LaLu3As4 [Cmmm]
functional: r2SCAN meta-GGA
E_f: -1.71 eV per atom

In₄Si₃GeO₁₄ [R3̄m]
functional: GGA-PBEsol
E_f: -2.16 eV per atom

Zn₂SnSiBi₄ [I4̄]
functional: optPBE-vdW
E_f: 0.14 eV per atom

TiCuAg [P6/mmm]
functional: r2SCAN meta-GGA
E_f: 0.07 eV per atom

Sn2SSe, sheet
functional: PET-OMat-S (machine-learned potential)
E_f: -0.41 eV per atom

SrCu₃InO₄ [Ama2]
functional: GGA-PBEsol
E_f: -1.08 eV per atom

SnZr3S4Se4 [P3m1]
functional: HSE06+D3(BJ)
remark: doubtful: it includes the strain energy of another functional's geometry
E_f: -1.34 eV per atom

ErAuAg [I4mm]
functional: MACE-MPA-0 (machine-learned potential)
E_f: -0.65 eV per atom

Tl₂NbBr₄I₂ [I4/mmm]
functional: DFT-LDA
remark: doubtful: it includes the strain energy of another functional's geometry
E_f: -0.97 eV per atom

GaIn₅P₃Sb₃ [Pmm2]
functional: r2SCAN meta-GGA
E_f: -0.27 eV per atom

Hg5Zn2Se3Te4 [R3m]
functional: GGA-PBEsol
E_f: -0.23 eV per atom

Mg3Al2O6 [R3m]
functional: LAK
remark: doubtful: it includes the strain energy of another functional's geometry
E_f: -3.05 eV per atom